{"compound": "orthorhombic AgHfInS3", "space_group": "Cmcm", "method": "GGA-PBEsol", "shear sound speed (polycrystalline) [km s⁻¹]": 2.023, "Debye characteristic temperature from elastic data [K]": 238.8}
{"compound": "KNa2NiO2", "space_group": "I4/mmm", "system": "neutral Na vacancy, 30-atom cell", "method": "HSE", "electronic DOS in a window of about ±0.4 eV centered on the Fermi energy [states/eV per atom]": 0.033, "electron spin polarization in an energy window around E_F [%]": -99.28, "M_tot per cell [μ_B]": 6, "maximum local spin moment [μ_B]": 1.457}